First-principles data

Crystal & System & Method & Remark & Result \\
\hline
InGaZnO4 in a low-density amorphous state at 4.75 g/cm³ & O atom (bonded to 2 In and 1 Ga; 2.58 Å from the defect) at interstitial H (charge -1; as a hydroxyl; nearest metals Ga at 2.3 Å, In at 2.6 Å, Zn at 3.0 Å, Ga at 3.1 Å and In at 3.1 Å) & HSE06 on r2SCAN geometries & such values missed their lab check; a learned potential made the glass; metals trap two of the electrons, and in HSE06 such forms are almost never as stable as charge +1 & quadrupole coupling C_Q of ¹⁷O 5.44 MHz \\
amorphous In-Ga-Zn oxide (In:Ga:Zn = 2:1:2) & O atom (neighbours Zn at 1.97 Å (which has 4 O), Zn at 2.03 Å (4 O), In at 2.20 Å (5 O), In at 2.23 Å (6 O); 2.71 Å from the defect) at interstitial H (charge -1; as H on metal; nearest metals In at 1.9 Å, In at 2.0 Å, Zn at 3.1 Å, Zn at 3.3 Å and Zn at 3.5 Å) & HSE06 on r2SCAN geometries & such values missed their lab check; a learned potential made the glass; usually not the lowest form at this charge; includes a lasting rearrangement of the glass & quadrupole coupling C_Q of ¹⁷O -3.04 MHz; field-gradient asymmetry η 0.42 \\
amorphous phase of In-Ga-Zn-O with 1:1:2 cation stoichiometry & O atom (bonded to 1 In and 3 Zn; 2.95 Å from the defect) at an O vacancy (charge +2; the missing O was bonded to 2 In and 2 Zn; nearest metals Zn at 2.1 Å, In at 2.1 Å, In at 2.5 Å, Zn at 2.7 Å and Zn at 3.3 Å) & LAK on r2SCAN geometries & such values missed their lab check; a learned potential made the glass & quadrupole coupling C_Q of ¹⁷O -3.20 MHz \\
amorphous In-Ga-Zn oxide (In:Ga:Zn = 4:2:3) & O atom (bonded to 2 In, 1 Ga and 1 Zn; 3.75 Å from the defect) at interstitial H (charge +1; as a hydroxyl; nearest metals Zn at 2.5 Å, In at 2.6 Å, Ga at 2.6 Å, In at 3.3 Å and Ga at 3.4 Å) & LAK on r2SCAN geometries & such values missed their lab check; a learned potential made the glass; includes a lasting rearrangement of the glass & quadrupole coupling C_Q of ¹⁷O -2.01 MHz \\